Computed values

Within r2SCAN+SOC, Pb₅S₄Se (I4/mmm) (remark: doubtful: it includes the strain energy of another functional's geometry) is found to have an energy of formation of -0.6 eV per atom.

Within GGA-PBEsol, CaMgO₂ (P4/nmm) is found to have a lowest optical phonon at the zone centre (negative if imaginary) of -120.6 cm⁻¹, a mean electronic relative permittivity of 3.674, a long-wavelength refractive index (mean over directions) of 1.917 and a birefringence (extraordinary less ordinary index) of 0.087.

Within N12, Zn₂Hg₂SeS₂Te (Pm) is found to have a calculated band gap of 0.0 eV.

Ga₂BP₃ (Imm2) was studied in GGA-PBEsol, where its bulk modulus equals 104 GPa.